DFT results

compound  case  functional  remark  lower-bound value of the transition structure's imaginary frequency [1/cm]
SiO2 (amorphous, free surface OH: 1.4 nm⁻²)  etch step (*O)SiF3 + HF(g) + NH3(g) → *OH + NH3(g) + SiF4(g) (HF breaking the last Si-O back bond, with NH3 as the proton's relay; once the site has reacted with 2 HF), reaction site: Si, initial bonds to F: 1.56, 1.57 and 1.58 Å, to O: 1.59 Å, bond broken: 1.59 Å, cell area: 1.45 nm²  r2SCAN+rVV10  one patch of a glass that a learned potential made; one site of one small amorphous model; the saddle covers only a later part of the step; the surface is metastable, as it has a lower form; so low a frequency is only rough  82